Calculated properties

MACE-MPA-0 (machine-learned potential) gives cubic SiGeC₄N₈ in P4̄3m (remark: doubtful: the cell and its end members may not have kept one structure) a formation energy referenced to the Pn3̄m phases of SiC₂N₄ and GeC₂N₄ of 8.717 meV/atom.